DFT results

## C3 Ti1 V2 (No. 12)
phonons alone in r²SCAN, at 300 K results
electron MFP at 300 K from r²SCAN: 2.9 nm

## CsPt9CuSiAs2 (Amm2)
phonons alone in r²SCAN, at 300 K results
electron MFP at 300 K from r²SCAN: 3.9 nm

## potassium (No. 194)
phonons alone in r²SCAN, at 300 K results
electron MFP at 300 K from r²SCAN: 67.1 nm

## TbNiC2 (Amm2)
phonons alone in r²SCAN, at 300 K results
electron MFP at 300 K from r²SCAN: 4.1 nm